Computed values

SrCoHf2N4 (Cmcm)
functional: DFT-r2SCAN
site-averaged Co spin moment (incl. induced contributions): 2.54 μ_B

slaked lime-II
functional: DFT-r2SCAN
average Bader charge of Ca: 1.62 e
average Bader charge of O: -1.36 e
average Bader charge of H: 0.55 e

ordered ZnGe0.5Si0.5N2 (I-42m, no. 121)
functional: r²SCAN shifted to the HSE06 gap
direct absorption edge (α = 1 μm⁻¹): 3.31 eV
calculated absorption onset energy minus bandgap: 0.09 eV
direct absorption edge (α = 10 μm⁻¹): 4.92 eV
direct contribution to the absorption coefficient at 589 nm: 0.00 per μm
limiting efficiency of a 0.5-micrometre-thick solar cell based on the direct absorption spectrum: 2.0 %

Sr2NiAgAs4 (Amm2, no. 38)
functional: DFT-r2SCAN
L* (CIELAB colour): 71
CIELAB red-green coordinate a*: 3
CIE b*: 6
C* (CIELAB color): 7

W2MoAl4Ge2 (C2, no. 5)
functional: DFT-r2SCAN
principal component of the electric field gradient at the germanium site: -6.03 ×10²¹ V/m²
germanium electric field gradient (EFG) asymmetry parameter: 0.24
absolute value of eQV_zz/h at the germanium nucleus: 28.6 MHz
highest nuclear quadrupole resonance frequency of germanium: 4.74 MHz

CaAlTaO5 (P21/c, no. 14)
functional: DFT-r2SCAN
electron effective mass m*: 1.20 mₑ

sulphur (S) (C2, no. 5)
functional: DFT-HSE06
calculated lowest direct bandgap: 3.27 eV
calculated band gap including spin-orbit coupling: 3.08 eV
experiment: S (Fddd): band gap = 2.65 eV (298 K)

BiSbSe3 (Pnma)
functional: r²SCAN+rVV10
occupation n_4p per Se atom: 4.5
centre of gravity of the occupied Se 4p states with respect to the top of the valence band: -2.31 eV

Fe4CoIr (C2/m, no. 12)
functional: DFT-r2SCAN
occupation n_3d per Fe atom: 6.7
Fe 3d-band center vs. E_F (occupied states): -3.10 eV
occupation n_3d per Co atom: 7.7
Co 3d-band center vs. E_F (occupied states): -2.82 eV
occupation n_5d per Ir atom: 8.1
Ir 5d-band center vs. E_F (occupied states): -3.52 eV

Na3Sr3SbAs2 (P-62m, no. 189)
functional: r²SCAN+rVV10
principal component of the electric field gradient at the sodium site: -0.41 ×10²¹ V/m²
sodium electric field gradient (EFG) asymmetry parameter: 0.17
absolute value of eQV_zz/h at the sodium nucleus: 1.02 MHz
highest nuclear quadrupole resonance frequency of sodium: 0.515 MHz
principal component of the electric field gradient at the strontium site: 5.76 ×10²¹ V/m²
strontium electric field gradient (EFG) asymmetry parameter: 0.04

Ba3CeTh2N6 (C2/m, no. 12)
functional: DFT-HSE06
calculated lowest direct bandgap: 1.04 eV
calculated band gap including spin-orbit coupling: 0.81 eV
calculated lowest direct energy gap with spin–orbit effects: 0.81 eV

Au7Ga (Fm-3m)
functional: DFT-r2SCAN
interband contribution to ε_2 at 3 eV: 8.5
interband contribution to ε_2 at 5 eV: 5.2